Simulation summary

With DD-PBE0 on HSE06 geometries, we obtain for the V(O)–Nb(Hf) pair in monoclinic HfO2 (charge 0, spin 1/2, on the O site with 4 Hf at a mean 2.20 Å, about C1 symmetry, nucleus: Nb with 6 O at 2.04 to 2.24 Å, part of the defect and with the most spin) (remark: transition-metal guests' couplings missed their lab check; the orbital term is left out, and may be large) an anisotropic hyperfine constant b of ⁹³Nb (A∥ = a + 2b) of -92.1 MHz.